Calculated properties

HfSiTi (space group P31m, No. 157), neutral missing Hf atom, vs. pure elements, 27 atoms/cell; SCAN+rVV10 (remark: doubtful: it includes the strain energy of another functional's geometry); E_f: 4.56 eV
InRhZnZr (space group F-43m, No. 216), neutral Zn-on-In antisite defect, vs. pure elements, 32 atoms/cell; PBEsol; E_f: 0.36 eV
Mg2Pt5Sb (space group Pbam), neutral He interstitial, 32-atom cell, from the pure elements; r²SCAN; E_f: 3.26 eV
SnGe13 (space group Cm), neutral Ge vacancy (site 3 of 13), 42-atom cell, Ge-rich; r²SCAN (remark: doubtful); E_f: 2.57 eV
Ca4Sn3GeN8 (space group R-3m), neutral Ca vacancy (site 1 of 2), 32-atom cell, from the pure elements; LDA (remark: doubtful: it includes the strain energy of another functional's geometry); E_f: 5.63 eV
Au2InSn3 (space group P-6m2, No. 187), neutral In-on-Au antisite defect (next to 1 Au, 1 In and 6 Sn), vs. pure elements, 36 atoms/cell; PBEsol (remark: doubtful); E_f: 0.52 eV
ordered Sr2NBr0.5I0.5 (space group R-3m, No. 166), neutral missing Sr atom (site 2 of 2), vs. pure elements, 32 atoms/cell; r2SCAN+D4 (remark: doubtful: it includes the strain energy of another functional's geometry); E_f: 4.52 eV
Ba2ThCu2Se5 (space group C2/m), neutral Cu vacancy, 30-atom cell, from the pure elements; HSE06 (remark: doubtful: it includes the strain energy of another functional's geometry); E_f: 1.50 eV